{"compound": "MoO2Cl2 adsorbed on bare Ru(0001)", "system": "coverage 0.99 per nm², intact", "method": "r2SCAN+rVV10", "remark": "partly dissociated, with a bond stretched by over 18%; at best metastable, as a reacted form is lower in r2SCAN+rVV10", "q_ads (Bader, net) [e]": -1.19, "Φ(with adsorbate) − Φ(without adsorbate) [eV]": -0.17}
{"compound": "ScCp3 adsorbed on α-cristobalite SiO2(101) with 4.9 single silanols per nm²", "system": "molecularly adsorbed at 0.61 per nm²", "method": "r2SCAN+rVV10", "remark": "partly dissociated, with a bond stretched by over 18%", "q_ads (Bader, net) [e]": 0.04, "VL shift upon adsorption [eV]": 0.03}
{"compound": "adsorbed MoBr₄ on Mo(110) with preadsorbed Br at 5.3 atoms/nm²", "system": "cell cross-section 1.12 nm^2", "method": "rev-vdW-DF2", "remark": "it may split as it lands", "total net Bader charge summed over the adsorbate atoms [e]": -1.03, "change in surface work function after adsorption [eV]": 0.12, "highest harmonic vibrational frequency of the adsorbate [cm^-1]": 237}